Calculated properties

* Al4P2AsSb (Pm, #6): r²SCAN lowest optical phonon at the zone centre (negative if imaginary) 64.16 cm⁻¹
* Ba2FeNbO6 (Amm2): PBE longest distance from Fe to its first shell of neighbours 2.267 Å
* TiSnS4 (P3m1, #156), -2% biaxial strain in the (0001) plane: PBE+D3(BJ) lattice constant a 3.459 Å, lattice constant c 11.61 Å, density 4.071 g/cm³, mean distance to the nearest neighbour 2.479 Å, shortest distance from Sn to its first shell of neighbours 2.527 Å, longest distance from Sn to its first shell of neighbours 2.529 Å
* GaAl6 (C2/m, #12): revPBE+D3(BJ) (remark: doubtful: it includes the strain energy of another functional's geometry) formation energy 0.02 eV/atom
* NbSe2, 2D slab, -0.5% biaxial strain in its plane: LDA work function 5.80 eV
* Ge3C (Cm): r2SCAN+rVV10 (remark: doubtful: it includes the strain energy of another functional's geometry) formation energy 0.53 eV/atom
* TaS2, 2D slab, -0.75% biaxial strain in its plane: MS2 computed band gap 0.00 eV
* AuFeTe2 (Cm), +3% uniaxial strain along [100]: PBEsol longest distance from Fe to its first shell of neighbours 2.555 Å, mean transverse strain -1.261 %
* HfZrB2 (P4/mmm, #123), on the lattice of HfZrC2: PBE computed band gap 0.00 eV
* NdFeS3 (Pm-3m): PBEsol density 5.436 g/cm³, mean distance to the nearest neighbour 2.431 Å, lattice constant a 4.490 Å, mean distance from the Nd site to its 12 nearest neighbours 3.175 Å
* LaHfTaO6 (P312, #149): PBEsol hole mass (harmonic mean over directions) 2.118 m_e
* SnSi2Ge3 (Cm, #8): PET-MAD-S 1.6 (machine-learned potential) volume 23.7 Å³/atom
* MnFePt2 (Pmmm, #47): PBE computed band gap 0.00 eV
* In3GaSe4 (P3m1), -2% biaxial strain in the (0001) plane: HSE06@PBE computed smallest direct gap 1.346 eV
* HgTe (P6_3/mmc, #194): PBEsol density 8.141 g/cm³, mean distance to the nearest neighbour 2.809 Å, lattice constant a 4.865 Å, lattice constant c 6.532 Å, shortest distance from Hg to another atom 2.809 Å [expt.: HgTe (zincblende, F-43m): density = 8.12 g/cm³ (calculated from unit cell)]
* Hf2TiNb3N6 (P3m1, #156): LDA volume 10.4 Å³/atom